interstitial chlorine in an amorphous HfO₂ stack between TiN(001) electrodes, 2.3 Å from the electrode's outer plane at interface 1, 8.6×10¹³ per cm² / hybrid DFT (HSE06) (remark: one site in one model; the defect moves or rebonds away from this site) / Bader electron transfer from the defect to the electrode -0.43 / Bader charge on Cl -0.71 e